Calculated properties

* amorphous In-Zn oxide (In:Zn = 5:1), In atom (bonded to 6 O; 3.27 Å from the defect) at an O vacancy (charge +2; the missing O was bonded to 4 In; nearest metals In at 2.0 Å, In at 2.5 Å, In at 2.9 Å, In at 3.0 Å and Zn at 3.2 Å): LAK on r2SCAN geometries (remark: such values missed their lab check, which had only other elements; a learned potential made the glass; includes a lasting rearrangement of the glass) ¹¹⁵In C_Q 175 MHz
* non-crystalline In-Zn oxide of metal composition In:Zn = 2:1, In atom (bonded to 4 O at 2.00 to 2.14 Å), defect-free quenched configuration #7: HSE06 on r2SCAN geometries (remark: such values missed their lab check, which had only other elements; a learned potential made the glass) ¹¹⁵In C_Q -375 MHz
* amorphous In-Ga oxide (In:Ga = 2:1), In atom (bonded to 6 O at 2.09 to 2.48 Å), defect-free, quenched sample 8: HSE06 on r2SCAN geometries (remark: such values missed their lab check, which had only other elements; a learned potential made the glass) ¹¹⁵In C_Q 271 MHz